First-principles data

Crystal; Theory; Result
gaseous BiH2Me; PBE0-D3(BJ); "Bi-H distance (centre to ligand) 1.789 Å; Bi-C distance (centre to ligand) 2.255 Å; intrinsic atomic orbital charge on the central Bi 0.43 e; Bader charge on the central Bi 0.87 e"
gaseous BiH2(OMe); PBE0-D3(BJ); "Bi-H distance (centre to ligand) 1.802 Å; Bi-O distance (centre to ligand) 2.064 Å; intrinsic atomic orbital charge on the central Bi 0.73 e; Bader charge on the central Bi 1.20 e"